Computed values

HSE03 gives a two-dimensional (2D) nanosheet of InSb2Te4 [R-3m, No. 166] (2 layers) a D(E) averaged from about 0.2 eV below to about 0.2 eV above EF of 0.402 states/eV per atom.